r2SCAN gives SrSnS3 (space group No. 62) (absolute temperature 300 K) a phonon frequency at which cumulative κ_lat reaches 50% of the total of 47 cm-1 and a phonon frequency at which cumulative κ_lat reaches 90% of the total of 131 cm-1.
r²SCAN+U gives Mn2FeSbO6 (space group P21/c) (at 600 K) a phonon frequency at which cumulative κ_lat reaches 50% of the total of 66 cm-1 and a phonon frequency at which cumulative κ_lat reaches 90% of the total of 293 cm-1.
r²SCAN+rVV10 predicts that ReO3F (space group No. 13) (absolute temperature 300 K) has a phonon frequency at which cumulative κ_lat reaches 50% of the total of 36 cm-1 and a phonon frequency at which cumulative κ_lat reaches 90% of the total of 649 cm-1.
r2SCAN predicts that AlB12C2 (space group No. 8) (absolute temperature 300 K) has a phonon frequency at which cumulative κ_lat reaches 50% of the total of 124 cm-1 and a phonon frequency at which cumulative κ_lat reaches 90% of the total of 344 cm-1.
r²SCAN+rVV10 predicts that Ga2Se2S (space group No. 109) (absolute temperature 600 K) has a phonon frequency at which cumulative κ_lat reaches 50% of the total of 29 cm-1 and a phonon frequency at which cumulative κ_lat reaches 90% of the total of 142 cm-1.
r²SCAN+U gives CaMg14NiO16 (space group No. 47) (absolute temperature 300 K) a phonon frequency at which cumulative κ_lat reaches 50% of the total of 85 cm-1 and a phonon frequency at which cumulative κ_lat reaches 90% of the total of 249 cm-1.
r2SCAN predicts that AuIrS2 (space group No. 194) (absolute temperature 600 K) has a phonon frequency at which cumulative κ_lat reaches 50% of the total of 57 cm-1 and a phonon frequency at which cumulative κ_lat reaches 90% of the total of 138 cm-1.
r2SCAN predicts that MnAlGe (space group No. 62) (absolute temperature 300 K) has a phonon frequency at which cumulative κ_lat reaches 50% of the total of 74 cm-1 and a phonon frequency at which cumulative κ_lat reaches 90% of the total of 158 cm-1.
r²SCAN+U gives GaVO3 (space group No. 63) (absolute temperature 300 K) a phonon frequency at which cumulative κ_lat reaches 50% of the total of 109 cm-1 and a phonon frequency at which cumulative κ_lat reaches 90% of the total of 261 cm-1.
r2SCAN gives BaTiGe2O7 (space group C2) (at 600 K) a phonon frequency at which cumulative κ_lat reaches 50% of the total of 78 cm-1 and a phonon frequency at which cumulative κ_lat reaches 90% of the total of 336 cm-1.
r2SCAN predicts that Na3Ca3InP4 (space group P63mc) (at 300 K) has a phonon frequency at which cumulative κ_lat reaches 50% of the total of 36 cm-1 and a phonon frequency at which cumulative κ_lat reaches 90% of the total of 169 cm-1.
r²SCAN+U predicts that tavorite LiV(PO4)F (absolute temperature 300 K) has a phonon frequency at which cumulative κ_lat reaches 50% of the total of 77 cm-1 and a phonon frequency at which cumulative κ_lat reaches 90% of the total of 275 cm-1.